Q: What does r2SCAN+rVV10//rev-vdW-DF2 give for BH₃* → BH₂* + H* on acac-precovered Ir(111) (1.9 acac/nm²) (1.61 nm² cell, acac: acetylacetonate) (remark: the same calculation in rev-vdW-DF2 missed its lab check on clean surfaces' barriers; the saddle is mainly another motion than the bond's breaking; the clean surface's cell may differ in width; the clean surface's value is doubtful; further bonds break past the saddle)?
A: The transition-state destabilisation relative to the clean surface, both energies referenced to the gas (positive = less stable) is 0.20 eV.

Q: What does r2SCAN+rVV10//rev-vdW-DF2 give for the reaction Ru(EtCp)2* → Ru(EtCp)* + (EtCp)* on Ru(0001) precovered with 7.5 CO per nm² (simulation cell of 1.59 nm² in the surface plane) (remark: the same calculation in rev-vdW-DF2 missed its lab check on clean surfaces' barriers; the clean surface's value is doubtful; DFT didn't follow the whole path)?
A: The transition-state destabilisation relative to the clean surface, both energies referenced to the gas (positive = less stable) is -0.82 eV.

Task: estimate the optB88-vdW//rev-vdW-DF2 result for the reaction Rh(C2H4)2(Cp)* + O* → Rh(C2H4)2* + cyclo[CH(O)CHCHCHCH]* on Rh(111) precovered with 5.1 O per nm² (1.57 nm² cell) (remark: the same calculation in rev-vdW-DF2 missed its lab check on clean surfaces' barriers; only an estimate, as no saddle converged; the clean surface's cell may differ in width; the clean surface's value is doubtful; it binds differently on the clean surface).
Answer: transition-state destabilisation relative to the clean surface, both energies referenced to the gas (positive = less stable) 1.08 eV

Q: What does r2SCAN+rVV10//rev-vdW-DF2 give for the dissociation of adsorbed HCOOH into adsorbed COOH and H on (CH₃)₃CN-precovered Mo(110) (2.9 (CH₃)₃CN per nm²) (simulation cell of 1.75 nm² in the surface plane) (remark: the same calculation in rev-vdW-DF2 missed its lab check on clean surfaces' barriers; the clean surface's cell may differ in width)?
A: The transition-state destabilisation relative to the clean surface, both energies referenced to the gas (positive = less stable) is 0.19 eV.

Task: estimate the r2SCAN+rVV10//rev-vdW-DF2 result for MoOCl₄* dissociation to MoCl₄* + O* over Si-precovered, Si-terminated tetragonal MoSi₂(112) (16.9 adatoms/nm²) (simulation cell of 1.24 nm² in the surface plane) (remark: the same calculation in rev-vdW-DF2 missed its lab check on clean surfaces' barriers; the layer has a lower arrangement that the search missed; the surface itself rearranges; counts from the reactant's rearranged layer; only an estimate, as no saddle converged; the clean surface's value is doubtful).
Answer: transition-state destabilisation relative to the clean surface, both energies referenced to the gas (positive = less stable) -0.11 eV